{"compound": "IrZr", "space_group": "#63", "method": "Eliashberg theory (on r²SCAN's linear response, with PBEsol's spin-orbit correction)", "Sommerfeld coefficient γ in r2SCAN, with any correction for spin-orbit coupling [mJ/(mol K²)]": 2.01, "superconducting temperature by anisotropic Eliashberg theory in r2SCAN, with any correction for spin-orbit coupling [K]": 0.0, "electron-phonon coupling λ": 0.21, "superconducting temperature by isotropic Eliashberg theory in r2SCAN, with any correction for spin-orbit coupling [K]": 0.0, "product of λ and the phonons' mean square energy in r2SCAN, with any correction for spin-orbit coupling [meV²]": 52, "logarithmic mean energy of the phonons that couple [meV]": 11.9}
{"compound": "ZrGe", "space_group": "#62", "method": "r²SCAN with the coupling to phonons", "Sommerfeld coefficient γ in r2SCAN, with any correction for spin-orbit coupling [mJ/(mol K²)]": 0.88}
{"compound": "β1-Ni3Si", "method": "r²SCAN with the coupling to phonons", "Sommerfeld coefficient γ in r2SCAN, with any correction for spin-orbit coupling [mJ/(mol K²)]": 6.24}
{"compound": "Sc4AsSe3", "space_group": "#139", "method": "r²SCAN with the coupling to phonons", "Sommerfeld coefficient γ in r2SCAN, with any correction for spin-orbit coupling [mJ/(mol K²)]": 11.36}
{"compound": "Rh3Ti2Ca", "space_group": "#123", "method": "r²SCAN with the coupling to phonons", "Sommerfeld coefficient γ in r2SCAN, with any correction for spin-orbit coupling [mJ/(mol K²)]": 11.49}
{"compound": "In8AuCa2", "space_group": "#123", "method": "Eliashberg theory (on r²SCAN's linear response, with PBEsol's spin-orbit correction)", "Sommerfeld coefficient γ in r2SCAN, with any correction for spin-orbit coupling [mJ/(mol K²)]": 18.19, "superconducting temperature by anisotropic Eliashberg theory in r2SCAN, with any correction for spin-orbit coupling [K]": 1.7, "electron-phonon coupling λ": 0.67, "superconducting temperature by isotropic Eliashberg theory [K]": 1.7, "spread of the superconducting gap over the Fermi surface in r2SCAN, with any correction for spin-orbit coupling [%]": 23, "London penetration depth without defects in r2SCAN, with any correction for spin-orbit coupling [nm]": 47}
{"compound": "ZrTi3N4", "space_group": "Pm-3m", "method": "r²SCAN with the coupling to phonons", "Sommerfeld coefficient γ in r2SCAN, with any correction for spin-orbit coupling [mJ/(mol K²)]": 15.16}
{"compound": "AgNi2La2", "space_group": "#65", "method": "r²SCAN with the coupling to phonons", "Sommerfeld coefficient γ in r2SCAN, with any correction for spin-orbit coupling [mJ/(mol K²)]": 14.67}
{"compound": "Y5AsS4", "space_group": "#71", "method": "r²SCAN with the coupling to phonons", "Sommerfeld coefficient γ in r2SCAN, with any correction for spin-orbit coupling [mJ/(mol K²)]": 15.04}
{"compound": "Sc2SeS", "space_group": "R-3m", "method": "r²SCAN with the coupling to phonons", "Sommerfeld coefficient γ in r2SCAN, with any correction for spin-orbit coupling [mJ/(mol K²)]": 6.52}
{"compound": "Cu3SrSi2", "space_group": "#12", "method": "r²SCAN with the coupling to phonons", "Sommerfeld coefficient γ in r2SCAN, with any correction for spin-orbit coupling [mJ/(mol K²)]": 8.60}
{"compound": "Sc4Sb3Te", "space_group": "#65", "method": "Eliashberg theory (on r²SCAN's linear response, with PBEsol's spin-orbit correction)", "Sommerfeld coefficient γ in r2SCAN, with any correction for spin-orbit coupling [mJ/(mol K²)]": 6.58, "superconducting temperature by anisotropic Eliashberg theory in r2SCAN, with any correction for spin-orbit coupling [K]": 0.0, "electron-phonon coupling λ": 0.17, "superconducting temperature by isotropic Eliashberg theory in r2SCAN, with any correction for spin-orbit coupling [K]": 0.0, "product of λ and the phonons' mean square energy in r2SCAN, with any correction for spin-orbit coupling [meV²]": 73, "logarithmic mean energy of the phonons that couple in r2SCAN, with any correction for spin-orbit coupling [meV]": 18.4}